Computed values

Crystal & System & Functional & d(Ti–C) of the breaking bond [angstrom] & Mayer bond order of the breaking Ti–C bond & d(Si–H) of the breaking bond [angstrom] & Mayer bond order of the breaking Si–H bond & Bond-forming Ti···H distance [angstrom] & Mayer bond order between the bond-forming Ti and H atoms \\
\hline
TS for the homogeneous vapor-phase exchange of ligands that converts Ti(CH₃)Cl₃ and SiH(CH₃)₃ into TiHCl₃ and Si(CH₃)₄ & reaction path with 2S+1 = 1 & ωB97X-D3(BJ) & 2.22 & 0.72 & 1.68 & 0.35 & 1.69 & 0.55 \\